First-principles data

formula; symmetry; system; method; remark; result
tetragonal TiCu4; I4/m, No. 87; Mg dopant on a Ti site (Mg_Ti), 1 in every 6 substituted; DFT (PBEsol); doubtful: it relaxed to a cell whose proportions differ from the given one's by over 8%; average DOS within approximately ±0.4 eV of the Fermi level 0.356 states/eV per atom
tetragonal MgPd4Zn2Ga; P4/mmm, No. 123; neutral vacant Ga site (Va_Ga), 32-atom supercell; HSE06 hybrid DFT; -; average DOS within approximately ±0.4 eV of the Fermi level 0.212 states/eV per atom
triclinic TaWS3Se; P1, No. 1; Nb dopant on a Ta site (Nb_Ta) (next to 6 S), 1 in every 4 substituted; BEEF-vdW; -; average DOS within approximately ±0.4 eV of the Fermi level 0.465 states/eV per atom
WAl4; Cm; Ge substituting for Al (site 2 of 7), 1 in 24; HSE06 hybrid DFT; -; average DOS within approximately ±0.4 eV of the Fermi level 0.192 states/eV per atom
W2NiCuAl4; Pmmm; -; BLYP; -; average DOS within approximately ±0.4 eV of the Fermi level 0.480 states/eV per atom
cubic Pd2Si; Fm-3m, No. 225; -; revTPSS; -; average DOS within approximately ±0.4 eV of the Fermi level 0.481 states/eV per atom
monoclinic WMo3C2; P2, No. 3; neutral vacant Mo site (Va_Mo) (site 1 of 3), 24-atom supercell; HSE06 hybrid DFT; -; average DOS within approximately ±0.4 eV of the Fermi level 0.401 states/eV per atom
MgZn2-type YbCd2; -; neutral vacant Cd site (Va_Cd) (12-fold site), 36-atom supercell; DFT (PBEsol); -; average DOS within approximately ±0.4 eV of the Fermi level 3.623 states/eV per atom
orthorhombic CoPdZrSi2; F222, No. 22; -; MS-B86bl; -; "average DOS within approximately ±0.4 eV of the Fermi level 0.589 states/eV per atom; enthalpy of mixing ΔH_mix from the I4/mmm end members Co2ZrSi2 and Pd2ZrSi2 62.51 meV/atom"
Nb2Pt3; C2/m; -; r2SCAN meta-GGA; -; average DOS within approximately ±0.4 eV of the Fermi level 0.596 states/eV per atom
AuAg4CuSn4; Pm; -; PBEsol+D3; -; average DOS within approximately ±0.4 eV of the Fermi level 0.328 states/eV per atom
Ti4NiAl7; Immm; neutral Al vacancy (next to 6 Al, 2 Ni and 4 Ti), 36-atom cell; HSE06 hybrid DFT; -; average DOS within approximately ±0.4 eV of the Fermi level 0.426 states/eV per atom
Nb2VW; P4/mmm; -; HSE06 hybrid DFT; "not the ground state; doubtful"; average DOS within approximately ±0.4 eV of the Fermi level 1.064 states/eV per atom
ZrNbMn4; F-43m; -; HSE06 hybrid DFT; -; "average DOS within approximately ±0.4 eV of the Fermi level 0.410 states/eV per atom; spin polarization near the Fermi level 16.98 %; largest atomic spin magnetic moment 3.507 Bohr magnetons"
tetragonal La2FeZnC; P4/mmm, No. 123; -; HISS; -; average DOS within approximately ±0.4 eV of the Fermi level 0.421 states/eV per atom
TiRh3; Pm-3m; Ru substituting for Ti, 1 in 8; r2SCAN meta-GGA; -; average DOS within approximately ±0.4 eV of the Fermi level 0.770 states/eV per atom